DFT results

Q: What does PBE0-D3(BJ)//ωB97X-D3(BJ) give for the gas-phase dissociative electron attachment e⁻ + GeCl3(dmae) → GeCl3 + dmae⁻ (dmae: 2-dimethylaminoethoxo) (remark: not checked against measurements)?
A: The 0 K thermochemical threshold energy is 1.93 eV.

Task: estimate the r2SCAN ΔSCF on r2SCAN+rVV10 geometries result for a Mo atom (in ClMoO2; bonded to 2 O and Cl, and to O of the surface) of the adsorbed product of the step O-H* + MoO2Cl2 → O-MoO2Cl* + HCl on GaAs(110) with 1 ML of OH on Ga and 1 ML of H on As (1 ML = one per top-layer atom of that element) (surface concentration Γ = 0.74 nm⁻²) (remark: its lab check passed, but had no case like this; the surface is metastable, as it has a lower form; its calibration, in a metal, may not carry over; the product may have lower forms; less sure, as electrons probably drifted into a level that the hole pulls down; functionals disagree widely; less sure for a transition metal in a compound).
Answer: Mo 3d5/2 XPS peak position on a binding-energy scale zeroed at the adsorbate-free surface's vacuum level and calibrated with one measured line 236.79 eV

Task: estimate the r2SCAN result for Si3Ge (P-4m2) with Sb on 3.12% of the Ge sites (3.8×10²⁰ cm⁻³) (ordered alloy, periodic array of neutral dopants, at the undoped r2SCAN lattice) (remark: the same calculation in HSE06 missed its lab check).
Answer: SOC-induced change in the optical effective mass (undoped host, rigid-band approximation, same electron concentration) 0.0 %

Task: estimate the transition-state theory with Eckart tunneling on PBE0-D3(BJ)//ωB97X-D3(BJ) result for the exchange reaction Ir(CH2CHCH2)(CO)3(g) + AlH3(g) → IrH(CO)3(g) + AlH2(CH2CHCH2)(g) (remark: not checked against measurements).
Answer: log₁₀ of the rate coefficient in cm³ molecule⁻¹ s⁻¹ at 100 °C in the high-pressure limit -13.8, log₁₀ of the rate coefficient in cm³ molecule⁻¹ s⁻¹ at 200 °C in the high-pressure limit -13.7, log₁₀ of the rate coefficient in cm³ molecule⁻¹ s⁻¹ at 300 °C in the high-pressure limit -13.5 and log₁₀ of the rate coefficient in cm³ molecule⁻¹ s⁻¹ at 400 °C in the high-pressure limit -13.4

Task: estimate the r2SCAN+rVV10 result for wz-GaN with a cation-site Lu concentration of 25% (fully relaxed Ga36Lu12N48 supercell, one special quasi-random structure) (remark: not checked against measurements).
Answer: ε11^S (static, ⊥ c) 10.27 and ε33^S (static) 12.32

Task: estimate the HSE06 result for wz-Ga0.75Sc0.25N with a cation-site Lu concentration of 8.33% (single-domain, fully relaxed Ga32Sc12Lu4N48 supercell, one special quasi-random structure) (remark: not checked against measurements).
Answer: stress-form piezoelectric constant (e33) 1.82 C m⁻², stress-form piezoelectric constant (e31) -0.53 C m⁻², stress-form piezoelectric constant (e15) -0.25 C m⁻² and thin-film piezoelectric stress constant e31,f (clamped) -1.48 C m⁻²

Task: estimate the r2SCAN+rVV10 result for P42/nmc tetragonal HfO2:(Y,F), Y on 6.25% of cation sites, F on 3.12% of anion sites (fully relaxed Hf30Y2O62F2 supercell, one special quasi-random structure) (remark: the tetragonal cell is distorted, and is tetragonal only on average).
Answer: Bader charge of Y (average) 2.27 e, Bader charge of Hf (average) 2.74 e, Bader charge of O (average) -1.37 e and Bader charge of F (average) -0.81 e

Q: What does transition-state theory on PBE0-D3(BJ) give for the gas-phase reaction Al(NEtMe)3 + H2S → Al(NEtMe)2(SH) + HNEtMe (remark: not checked against measurements; the reactants first form a complex; the barrier from the reactants' complex may be much higher)?
A: The decadic logarithm of the rate per molecule (s⁻¹) at T = 200 °C with 100 Pa of the co-reactant is 4.6, the decadic logarithm of the rate per molecule (s⁻¹) at T = 300 °C with 100 Pa of the co-reactant is 4.1 and the decadic logarithm of the rate per molecule (s⁻¹) at T = 400 °C with 100 Pa of the co-reactant is 3.8.

Task: estimate the r2SCAN on r2SCAN+rVV10 geometries result for a slab model of the antipolar orthorhombic Pbca HfO2 (100) surface (free-standing, 6 cation layers) (ε∥ = +3% (biaxial), both faces clean, (hkl) in the 10.0 × 5.2 × 5.0 Å setting) (remark: not checked against measurements; it may have no barrier to the lower form; only metastable).
Answer: surface energy (mean of both faces, relative to the equally strained crystal) 1.91 J m⁻², relative energy (unstrained monoclinic P21/c bulk taken as zero) 667.8 meV per cation and vacuum-level difference ΔE_vac between the two sides (absolute value) 0.00 eV

Task: estimate the scalar-relativistic ωB97M-V result for the beryllium–titanium neutral-atom pair in isolation (lowest-energy spin-unrestricted solution found) (remark: unlike r2SCAN's).
Answer: net number of unpaired electrons at 0.2 Å 0.00, net number of unpaired electrons at 0.25 Å 0.00 and net number of unpaired electrons at 1.5 Å 0.00

Task: estimate the HSE06 ΔSCF on r2SCAN+rVV10 geometries result for an F atom (in C4F5; bonded to C; F-C 1.36 Å) of reacted hexafluorobutadiene (split into C4F5 (on Si) and F (on Si)) on OH/H-terminated Si(100)-(2×1) (one of each per dimer, all OH on the same side of the dimer row) (surface concentration Γ = 0.85 nm⁻²) (remark: not checked against measurements; other products may be lower).
Answer: F 1s binding energy shift vs. C-bonded F in gaseous C4F6 (F–C bond length 1.35 Å) -2.00 eV

Q: What does PBEsol ΔSCF on r2SCAN+rVV10 geometries give for a Si atom (bonded to 4 I) of intact adsorbed SiI4 on pristine NiAl(110) (surface concentration Γ = 1.08 nm⁻²) (remark: not checked against measurements; at best metastable, as a reacted form is lower; a charge-transfer final state, so the main line may lie higher)?
A: The Si 2p3/2 CLS relative to Si coordinated to 4 I in an isolated SiI4 molecule, with the pre-adsorption surface work function added is -2.64 eV.

Q: What does transition-state theory on r2SCAN+rVV10 give for the reaction [C2H3O2]* + MoCl5 → Cl* + [C2H3O2]MoCl4 at a full inhibitor layer of acetic acid (bound by AcOH + NH2* → C2H3O2* + NH3; 4.3 per nm²), less one molecule per cell, on amorphous Si3N4 with surface densities of 4.3 NH2 and 4.3 NH per nm² (A = 1.16 nm², P = 10 Pa) (remark: not checked against measurements; its edge-sharing tetrahedra may be unusually reactive; its electronic state is in doubt; one patch of a glass that a learned potential made; the slab has a lower form; with estimated vibrations)?
A: The log10 of the net rate per site in s⁻¹ at 250 °C, for this reaction in the absence of competing ones is -12.4, the log10 of the net rate per site in s⁻¹ at 400 °C, for this reaction in the absence of competing ones is -10.1 and the log10 of the net rate per site in s⁻¹ at 550 °C, for this reaction in the absence of competing ones is -8.6.

Q: What does ωB97M-V//ωB97X-D3(BJ) give for gaseous SbO(OH)2 (name: dihydroxooxoantimony)?
A: The cation relaxation energy (E_rearranged − E_neutral geometry) is -1.44 eV and the negative-ion energy change on relaxing from the neutral's geometry is -0.46 eV.

Q: What does r2SCAN-D4//PBE0-D3(BJ) give for the gas-phase reaction [AlCl2(NEt2)]2 → 2 AlCl2(NEt2) (remark: not checked against measurements)?
A: The heat of dissociation at 298 K is 273.0 kJ/mol.

Q: What does r2SCAN+rVV10 give for one CH4 molecule in amorphous SiO2 of ordinary density, built by bond switching (at one cell's bottleneck, in a ring of 7 Si and 7 O atoms, centred 2.23 Å from the nearest atom of the undisturbed glass, closest contact H to O 1.95 Å, at the transition state) (remark: the glass is a bond-switching model)?
A: The molecular Bader charge is -0.01 e, the largest bond distance within the molecule is 1.086 Å, the max. glass-atom displacement is 0.39 Å and the deformation energy of the glass is 0.48 eV.

Q: What does r2SCAN+rVV10 in VASP give for the Mo monomer on Cu(111) with a quarter of the first-layer atoms replaced by Pb (remark: not checked against measurements; the adatom is metastable, as it's lower once it enters or rearranges the surface; functionals disagree on its spin; the added element's arrangement is assumed)?
A: The lowest hopping diffusion barrier is 0.496 eV.

Q: What does ωB97M-V/SMD//B3LYP-D4 with 12 explicit outer waters give for aqueous [Al(CH4N2O)(H2O)5]³⁺ (octahedral, singlet, ligand bound by 1 carbonyl O; ligand, in any protonation state: urea)?
A: The total IAO charge on the outer water molecules is 0.87 e.

Task: estimate the r2SCAN-D4//ωB97X-D3(BJ) result for the gas-phase dissociative electron attachment e⁻ + SiH(OMe) → Si(OMe)⁻ + H (remark: not checked against measurements).
Answer: 0 K thermochemical threshold energy 2.40 eV

Task: estimate the r2SCAN+rVV10 result for C atom adsorbed on the surface of a freestanding 1T-PtSe2 monolayer (remark: the same atoms are lower as another defect; such values missed their lab check).
Answer: (0/+) defect level above the top of the valence band 0.34 eV, (0/+) defect level below the bottom of the conduction band 1.23 eV, vacuum-aligned ε(+1/0) -5.61 eV, (−/0) defect level above the top of the valence band 1.49 eV, (−/0) defect level below the bottom of the conduction band 0.09 eV and vacuum-aligned ε(0/-1) -4.46 eV

Q: What does HSE06 on r2SCAN geometries give for an O atom (neighbours Ga at 1.85 Å (which has 4 O), Ga at 1.85 Å (4 O), Ga at 2.05 Å (4 O); 2.84 Å from the defect) at an O vacancy (charge +1; the missing O was bonded to 3 Ga; nearest metals Ga at 1.8 Å, Ga at 1.9 Å, Ga at 2.6 Å, Ga at 3.1 Å and Ga at 3.5 Å) in amorphous Ga2O3 (remark: a learned potential made the glass; this form is never the stable one in HSE06)?
A: The local s spin magnetization inside the PAW sphere is 0.010 electrons and the p component of the local spin magnetization in the PAW sphere is 0.049 electrons.

Task: estimate the HSE06 on r2SCAN geometries result for Ge-doped InGaZnO4 (R3m, 11.1% of Ga sites substituted, 1.4×10²¹ cm⁻³) (Ga and Zn on separate crystal planes, periodically arranged neutral dopants, cell fixed to the undoped r2SCAN one, spin-orbit interaction omitted) (remark: not checked against measurements).
Answer: number of conduction-band electrons per donor 1 and computed intrinsic band gap of the host material 2.995 eV

Task: estimate the r2SCAN result for an O atom (bonded to 2 Ga and 1 Zn; 3.54 Å from the defect) at interstitial H (charge +1; as a hydroxyl; nearest metals Ga at 2.4 Å, Zn at 2.4 Å, Zn at 2.4 Å, Zn at 2.7 Å and Zn at 2.9 Å) in Ga-Zn-O in the amorphous phase (Ga:Zn at. ratio 1:2) (remark: not checked against measurements; a learned potential made the glass; includes a lasting rearrangement of the glass; without the cell's charged background, about 0.2 eV higher per unit of positive charge; with the core hole its sign may differ).
Answer: initial-state O 1s core-level binding energy shift relative to the O average in the defect-free film 0.24 eV and ΔEB(O 1s, initial state) with respect to the same site in the defect-free cell -0.04 eV

Task: estimate the PBEsol result for the tetragonal (P42/nmc) phase of ZrO2 doped with La on 12.5% of cation sites, with 3.12% of the O sites vacant for charge compensation (polar-phase (001) in-plane lattice, ε∥ = -2%, this phase in its lowest-energy epitaxial orientation, single quasirandom Zr28La4O62 supercell) (remark: the same calculation in r2SCAN+rVV10 missed its lab check; the tetragonal cell is distorted, and is tetragonal only on average).
Answer: mean strain-clamped static permittivity, electronic plus ionic 37.7, static dielectric constant ε33 along the film normal (fixed strain, 4-fold axis along the normal) 25.6, minimum principal value of the static relative permittivity tensor at fixed strain 24.9, intermediate principal static dielectric constant at constant strain 36.4 and largest principal low-frequency dielectric constant, clamped (fixed strain) 51.7

Q: What does transition-state theory on ωB97M(2)//PBE0-D3(BJ) with Lindemann falloff give for the gas-phase reaction MoO2(acac)2 → MoO2(CH3C(O)CHC(CH2)O) + Hacac (Hacac: acetylacetone (enol), acac: acetylacetonate) (remark: the same calculation in ωB97M-V missed its lab check on main-group rates; the saddle lies below the separated products)?
A: The log10(k/s⁻¹) at 300 °C and 100 Pa N2 is -4.5.

Task: estimate the harmonic transition-state theory on RPBE//rev-vdW-DF2 result for the reaction CH2NCH2* → CH2NCH* + H* on Al/Co-terminated CoAl(110).
Answer: log10 of the rate constant of the forward reaction in s⁻¹ at 200 °C 7.7, log10 of the rate constant of the forward reaction in s⁻¹ at 300 °C 8.7, log10 of the rate constant of the forward reaction in s⁻¹ at 400 °C 9.3 and lg(k_rev/s⁻¹) at 300 °C, site-normalised, unit coverages 6.2

Q: What does B2GP-PLYP-D3(BJ)//ωB97X-D3(BJ) give for the gas-phase dissociative electron attachment e⁻ + SnCl3(NEt2) → SnCl3⁻ + NEt2 (remark: not checked against measurements)?
A: The 0 K thermochemical threshold energy is -1.53 eV.

Task: estimate the rev-vdW-DF2 result for the decomposition of surface-bound RuO4 to surface-bound RuO3 and O on Ru(0001) with 7.9 coadsorbed NH per nm² (periodic surface cell of 1.02 square nanometres) (remark: the layer rearranges into a higher form than its reference, and a lower one may exist).
Answer: breaking Ru-O bond distance at the TS 2.34 Å, magnitude of the imaginary frequency at the transition state in the rigid-slab approximation 51 cm-1, net QTAIM charge on the adsorbate in the transition state -1.90 e and ZPVE correction to the forward barrier height -0.02 eV

Q: What does TASK give for an O vacancy near the interface of Al2O3 on 4H-SiC(0001) (5.4 Å into the amorphous Al2O3 from interface 1, the Si face, (0001), of 4H-SiC against Al2O3, at a site bonded to 3 Al) (remark: one site in one model; includes a wider rearrangement of the stack; a lower structure may be missing; the same calculation in HSE06 missed its lab check)?
A: The U_eff (q = +1) is -1.11 eV.

Q: What does HISS give for S substituting for Si in 4H-carborundum (at a cubic (k) Si lattice site, total spin moment 0 μB in the +2 charge state and 1 μB in the +1 charge state) (remark: the same atoms are lower as another defect; this method missed its lab check)?
A: The (+/2+) defect level above the top of the valence band is 2.33 eV and the (+/2+) defect level below the bottom of the conduction band is 1.35 eV.

Task: estimate the optB88-vdW//rev-vdW-DF2 result for SiBr2Cl on Si-terminated h-MoSi2(10-11) (remark: the same calculation in rev-vdW-DF2 missed its lab check; the surface itself rearranges).
Answer: formation energy w.r.t. HCl(g) + SiH4(g) + HBr(g) + H2(g) -3.26 eV

Q: What does optB88-vdW//rev-vdW-DF2 give for CN adlayer on the Si-terminated NbSi2 (10-12) facet (periodic surface cell of 1.53 square nanometres) (remark: not checked against measurements; the surface itself rearranges; may be far too high, as forms that rebuild the surface were set aside)?
A: The adlayer energy of formation normalized per adsorbate, 12.4 adsorbates per nm², reference gases CH4, NH3 and H2 is 2.30 eV.